formula; space group; method; E_f [eV per atom]
AlWCo₂; P4/mmm; r2SCAN; -0.20
Sn₄AuPt; P4/mmm; r2SCAN; -0.23
CsBe2InF8; C2/m; r2SCAN; -3.22
ZnCa₂Ba; P4mm; r2SCAN; -0.10